Simulation summary

compound  space group  system  functional  remark  result
BaZnO₂  Cmcm  +3% (010) biaxial strain  rigid-ion Morse (force field)  -  ΔE vs. the undeformed cell 10.08 meV per atom; average in-plane normal stress (+ tensile, − compressive) 3.371 GPa
Cu₂ZnSiSSe₃  Cm  -0.8% (001) biaxial strain  DFT (LDA)  -  ΔE vs. the undeformed cell 0.760 meV per atom; average in-plane normal stress (+ tensile, − compressive) -0.777 GPa
Al₃GaSb₂Bi₂  Fmm2  ε_[010] = -3%, uniaxial  DFT-PBEsol  -  ΔE vs. the undeformed cell 6.339 meV per atom; uniaxial stress (+ tensile, − compressive) -2.234 GPa
YZrIr₂Al  I4̄m2  uniaxially strained by +2.4% along [001], zero transverse strain  PET-OMat-S (machine-learned potential)  -  ΔE vs. the undeformed cell 7.655 meV per atom; uniaxial stress (+ tensile, − compressive) 4.974 GPa
skippenite (Bi2Se2Te)  R-3m  -1.5% biaxial strain in the (0001) plane  r2SCAN+D3(BJ)  -  ΔE vs. the undeformed cell 3.584 meV per atom; average in-plane normal stress (+ tensile, − compressive) -1.261 GPa
BaSr₃SbBr₅  Imm2  -0.8% (010) biaxial strain  PET-OMat-S (machine-learned potential)  -  ΔE vs. the undeformed cell 0.743 meV per atom; average in-plane normal stress (+ tensile, − compressive) -0.385 GPa
rhombohedral KNbO3  R3m  +1% biaxial strain in the (0001) plane  DFT-PBEsol  -  ΔE vs. the undeformed cell 2.243 meV per atom; average in-plane normal stress (+ tensile, − compressive) 2.728 GPa
B19 TiPt  Pmma  +2% biaxial strain in the (001) plane, other dimensions held  MACE-MPA-0 (machine-learned potential)  -  ΔE vs. the undeformed cell 15.58 meV per atom; average in-plane normal stress (+ tensile, − compressive) 7.535 GPa
NaLiCdTiO₄  I4̄  +3% (001) biaxial strain  DFT-r2SCAN  -  ΔE vs. the undeformed cell 2.897 meV per atom; average in-plane normal stress (+ tensile, − compressive) 1.141 GPa
SrMg2Ti2O7  Imm2  -3% uniaxial strain along [100], other dimensions held  MACE-MPA-0 (machine-learned potential)  -  ΔE vs. the undeformed cell 9.124 meV per atom; uniaxial stress (+ tensile, − compressive) -8.764 GPa
MgGaAlSeSTe₂  P1  +1% (010) biaxial strain  DFT-PBEsol  -  ΔE vs. the undeformed cell 1.057 meV per atom; average in-plane normal stress (+ tensile, − compressive) 0.610 GPa
InAl2P3  I-4m2  +2% biaxial strain in the (001) plane  DFT-PBEsol  -  ΔE vs. the undeformed cell 5.857 meV per atom; average in-plane normal stress (+ tensile, − compressive) 2.101 GPa
gamma-TiCu  -  +3% (110) biaxial strain  SevenNet-l3i5 (machine-learned potential)  -  ΔE vs. the undeformed cell 17.27 meV per atom; average in-plane normal stress (+ tensile, − compressive) 6.107 GPa
Cs₂Bi₂O₅  P1  ε_[100] = -1.5%, uniaxial  MACE-MPA-0+D3(BJ) (machine-learned potential)  -  ΔE vs. the undeformed cell 0.939 meV per atom; uniaxial stress (+ tensile, − compressive) -0.885 GPa
AuCu I  -  uniaxially strained by -2.4% along [001], zero transverse strain  revTPSS  doubtful: the k-mesh, or the interpolation on it, may be too coarse  ΔE vs. the undeformed cell 7.897 meV per atom; uniaxial stress (+ tensile, − compressive) -5.042 GPa
wurtzite BP  -  -3% equibiaxial strain in (0001), other strain components zero  DFT (LDA)  -  ΔE vs. the undeformed cell 34.34 meV per atom; average in-plane normal stress (+ tensile, − compressive) -16.89 GPa